Computed values

Zn2Ge2P3As (C2) by PBEsol (remark: doubtful) => εs 14.7
MgZnO2 (P4/mmm, tetragonal), uniaxial strain ε = +3% along [110] by PET-MAD-S 1.6 (machine-learned potential) => energy relative to the unstrained structure 4.842 meV per atom, stress along the uniaxial loading direction (positive for tension) 5.172 GPa
TaRh2 (P21/m, monoclinic) by r²SCAN+D3(BJ)-ATM => V/N 14.9 Å³/atom
RbIrS2 (R3m, rhombohedral) by PET-OMat-S (machine-learned potential) => V/N 21.7 Å³/atom
Cs4Zn2SnSi (Amm2) by HSE06 => theoretical bandgap energy 0.89 eV
BeCu2GeTe2Se2 (C2, monoclinic) by r²SCAN+D3(BJ) => formation energy referenced to the I-4 phases of BeCu2GeTe4 and BeCu2GeSe4 25.51 meV per atom
ZrZn (Pnma, orthorhombic) by HSE06 => DOS near EF (about ±0.2 eV) 0.407 states/eV per atom
KMg2InSe2S2 (Fmm2) by r2SCAN => formation energy -1.26 eV atom⁻¹